| compound | symmetry | case | observed | method | remark | result |
|---|---|---|---|---|---|---|
| MoWSb3 | Cm | - | - | PBEsol | - | volume 20.7 Å³/atom |
| TiS2 | I4/m | neutral S antisite on the Ti site, 36-atom host supercell | undoped TiS2 (CdI2 type, P-3m1): band gap 0.3 eV (single crystal) | DD-r2SCANH | - | computed widest gap near the Fermi level 1.085 eV; computed gap between filled and empty levels 1.085 eV |
| GeSi5 | C2 | P on the Ge site, sublattice concentration 1/8 | - | HSE06 | - | computed widest gap near the Fermi level 0.938 eV; computed gap between filled and empty levels 0.000 eV |
| KFeFCl2 | P4/mmm | - | - | PBEsol+DMFT | - | largest lasting moment of a d shell in the paramagnet 3.874 μB; largest instantaneous moment of a d shell 3.890 μB |
| SiGe | R3 | Co substituting for Si (site 3 of 4), 1 in 24 | - | PBEsol | doubtful: the moment doesn't fit the electron count, so bands are partly filled on this k-mesh | net spin moment of the cell 0.750 μB; largest spin moment on one atom 0.422 μB |
| La2CoNiN | P4/mmm | neutral Ni vacancy, 30-atom host supercell | - | r2SCAN | - | density of states within about 0.4 eV of the Fermi level 0.624 states/eV per atom |
| Co2AgSn4 | R-3m | (0001) surface, 9.0 Å film | - | r2SCAN | - | surface energy 0.92 J/m2 |
| BaAu2Ga2 | I4/mmm | neutral Ga-on-Au antisite, 25-atom cell | - | r2SCAN | - | density of states within about 0.4 eV of the Fermi level 0.454 states/eV per atom |